| Crystal | Case | Functional | Remark | Energetically favoured charge state with EF at the top of the Si0.75Ge0.25 valence band [e] | Favored charge state under n-type-limit conditions, EF = EC of Si0.75Ge0.25 [e] |
|---|---|---|---|---|---|
| N on Si's site near the interface of SiO2 on Si0.75Ge0.25(001) strained to Si | depth in Si0.75Ge0.25 = 2.4 Å, relative to interface 1 | HISS | one site in one model; shallow levels aren't counted; includes a wider rearrangement of the stack | 1 | -1 |
| Se on Si's site near the interface of pseudomorphic Si0.75Ge0.25 on Si(001) | 2.1 Å from the interface 1 plane, in Si0.75Ge0.25, coordinated to 4 Si | DFT-r2SCAN | one site in one model; shallow levels aren't counted | 2 | 0.00 |